## ordered Si0.5Sn0.5 [No. 187], Pb(Sn), 5.56% Pb doping
r2SCAN meta-GGA results
lattice constant a: 4.241 Å
lattice constant c: 6.996 Å
mean distance from the doped site to its 4 nearest neighbours: 2.713 Å
change in volume per atom: 0.429 %